First-principles data

low-density a-InGaZnO4 (ρ = 5.53 g/cm³), O atom (bonded to 1 In and 3 Zn at 1.93 to 2.11 Å), quenched sample no. 4, free of defects by LAK on r2SCAN geometries (remark: such values missed their lab check; a learned potential made the glass) → quadrupole coupling C_Q of ¹⁷O 1.95 MHz